Computed values

PBEsol run on Ba2Cu2PSb [P-6m2, #187] finished: DOS near E_F (about ±0.4 eV) = 0.243 states/eV per atom
PBE run on SnGe [R-3m], Ta substituting for Sn, 1 in 14 (remark: doubtful) finished: DOS near E_F (about ±0.4 eV) = 0.227 states/eV per atom
PW91 run on Si2CGe [P1, #1], As_Ge (site 3 of 3), 1-in-6 replacement finished: DOS near E_F (about ±0.4 eV) = 0.221 states/eV per atom
rSCAN run on tetragonal yttrium dicarbide [I4/mmm, #139], Va_C^×, calculated in a cell of 24 atoms finished: DOS near E_F (about ±0.4 eV) = 0.235 states/eV per atom
BLYP run on Nb4NiSn [P4/mcc, #124] finished: DOS near E_F (about ±0.4 eV) = 1.054 states/eV per atom
PBEsol run on RuCuAl4 [R-3m, #166], Sn_Al (10-fold site), 1-in-16 replacement finished: DOS near E_F (about ±0.4 eV) = 0.386 states/eV per atom
PBE run on Ag3Cd [P63/mmc, #194] (remark: doubtful) finished: DOS near E_F (about ±0.4 eV) = 0.349 states/eV per atom
revPBE run on Ba2CaReS6 [I4/m, #87] (remark: doubtful: the average over energy may be far from the value at the Fermi level itself, and can even change the other way) finished: DOS near E_F (about ±0.4 eV) = 0.473 states/eV per atom
PBE run on ordered Zr0.5Ti0.5N [P4/mmm, #123] finished: DOS near E_F (about ±0.4 eV) = 0.435 states/eV per atom
LDA (VWN) run on ordered Ba0.5Sr0.5Bi3 [P4/mmm, #123] finished: DOS near E_F (about ±0.4 eV) = 0.566 states/eV per atom
PBEsol run on CoNiSi4 [Pmmn, #59], Co_i^×, calculated in a cell of 24 atoms finished: DOS near E_F (about ±0.4 eV) = 0.231 states/eV per atom
PW91 run on VWMo2Si8 [I-4m2, #119], Va_Si^× (next to 3 Mo, 5 Si and 2 W), calculated in a cell of 24 atoms finished: DOS near E_F (about ±0.4 eV) = 0.439 states/eV per atom